With r2SCAN+D4, we obtain for AcAsS (Pnma) a ρ_calc of 7.15 g/cm3 and an electronic density of states at the Fermi level N(E_F) of 0.003 per eV per atom.

With r2SCAN+rVV10, we obtain for BiLiS2 (I41/amd) a ρ_calc of 5.46 g/cm3, a signed distance to the hull of all other phases (positive above) of 13 meV per atom and an atomization energy per atom of 3.43 eV/atom.

With r2SCAN+rVV10, we obtain for Cr4Ga2HfMg (P4/mmm) a ρ_calc of 7.25 g/cm3, a signed distance to the hull of all other phases (positive above) of 95 meV per atom and an atomization energy per atom of 3.81 eV/atom.

Calculations on Li2CaPb (Fm-3m) with r2SCAN+rVV10 yield a ρ_calc of 5.14 g/cm3, a signed distance to the hull of all other phases (positive above) of -43 meV per atom, an atomization energy per atom of 2.66 eV/atom and an electronic density of states at the Fermi level N(E_F) of 0.02 per eV per atom.

With DFT-r2SCAN, we obtain for Ni2YZn (Fm-3m) a ρ_calc of 7.41 g/cm3, a signed distance to the hull of all other phases (positive above) of 190 meV per atom, an atomization energy per atom of 3.95 eV/atom and an electronic density of states at the Fermi level N(E_F) of 0.69 per eV per atom.

Calculations on H3LiO6Ti2 (Cm) with DFT-r2SCAN yield a ρ_calc of 2.99 g/cm3, a signed distance to the hull of all other phases (positive above) of 2 meV per atom and an atomization energy per atom of 5.27 eV/atom.

Calculations on NaLiBi2Te4 (R-3m) with DFT-r2SCAN yield a ρ_calc of 6.32 g/cm3, a signed distance to the hull of all other phases (positive above) of 8 meV per atom and an atomization energy per atom of 2.66 eV/atom.

Calculations on BaLuTe2 (R-3m) with DFT-r2SCAN yield a ρ_calc of 6.91 g/cm3, an atomization energy per atom of 4.40 eV/atom and an electronic density of states at the Fermi level N(E_F) of 0.442 per eV per atom.

Calculations on LaGaF6 (R-3) (no spin) with r2SCAN+U yield a ρ_calc of 5.70 g/cm3.

Calculations on BiTaOF6 (Pnma) with DFT-r2SCAN yield a ρ_calc of 6.76 g/cm3, a signed distance to the hull of all other phases (positive above) of 28 meV per atom and an atomization energy per atom of 5.07 eV/atom.

Calculations on CsFeI4 (I-4) with DFT-r2SCAN yield a ρ_calc of 4.23 g/cm3, a signed distance to the hull of all other phases (positive above) of -68 meV per atom and an atomization energy per atom of 2.62 eV/atom.

Calculations on Cs2HgO2 (I4/mmm) with DFT-r2SCAN yield a ρ_calc of 5.83 g/cm3, a signed distance to the hull of all other phases (positive above) of -238 meV per atom and an atomization energy per atom of 2.66 eV/atom.

With DFT-r2SCAN, we obtain for LiMgPt2 (P-6m2) a ρ_calc of 11.77 g/cm3, a signed distance to the hull of all other phases (positive above) of 199 meV per atom, an atomization energy per atom of 4.24 eV/atom and an electronic density of states at the Fermi level N(E_F) of 0.41 per eV per atom.

With r2SCAN+rVV10, we obtain for ClGa (Cmcm) a ρ_calc of 3.69 g/cm3, a signed distance to the hull of all other phases (positive above) of 157 meV per atom and an atomization energy per atom of 2.96 eV/atom.

With r2SCAN+rVV10, we obtain for CuPt-type In0.5Al0.5P a ρ_calc of 3.70 g/cm3, a signed distance to the hull of all other phases (positive above) of 29 meV per atom and an atomization energy per atom of 3.88 eV/atom.

Calculations on K2Li2Be3F10 (P2/c) with r2SCAN+rVV10 yield a ρ_calc of 2.42 g/cm3, a signed distance to the hull of all other phases (positive above) of 30 meV per atom and an atomization energy per atom of 4.87 eV/atom.

Calculations on OsSiV6 (Pm-3) with DFT-r2SCAN yield a ρ_calc of 8.28 g/cm3, an atomization energy per atom of 5.54 eV/atom and an electronic density of states at the Fermi level N(E_F) of 0.717 per eV per atom.

With DFT-r2SCAN, we obtain for SrNd3ON3 (P4/mmm) a ρ_calc of 6.99 g/cm3 and a signed distance to the hull of all other phases (positive above) of 26 meV per atom.

Calculations on CClF3 (Cmc21) with rev-vdW-DF2 yield a ρ_calc of 2.04 g/cm3 and a signed distance to the hull of all other phases (positive above) of 20 meV per atom.

Experimentally, Ni12P5 (I4/m) has a density of 7.64 g/cm³ (X-ray). With DFT-r2SCAN, we obtain for Ni12P5 (I4/m) a ρ_calc of 7.79 g/cm3, a signed distance to the hull of all other phases (positive above) of -2 meV per atom, an atomization energy per atom of 4.77 eV/atom and an electronic density of states at the Fermi level N(E_F) of 0.55 per eV per atom.

Calculations on AlCu2Sr (R-3m) with DFT-r2SCAN yield a ρ_calc of 4.75 g/cm3, a signed distance to the hull of all other phases (positive above) of -21 meV per atom, an atomization energy per atom of 3.55 eV/atom and an electronic density of states at the Fermi level N(E_F) of 0.44 per eV per atom.

With DFT-r2SCAN, we obtain for C2Na2O4 (I41/amd) a ρ_calc of 2.56 g/cm3, a signed distance to the hull of all other phases (positive above) of 78 meV per atom and an atomization energy per atom of 5.18 eV/atom.

With DFT-r2SCAN, we obtain for CrNbO4 (Cmmm) a ρ_calc of 5.34 g/cm3 and an atomization energy per atom of 6.23 eV/atom.

With r2SCAN+rVV10, we obtain for InNi2Ti2 (P4/mbm) a ρ_calc of 7.47 g/cm3, a signed distance to the hull of all other phases (positive above) of 5 meV per atom, an atomization energy per atom of 4.91 eV/atom and an electronic density of states at the Fermi level N(E_F) of 0.52 per eV per atom.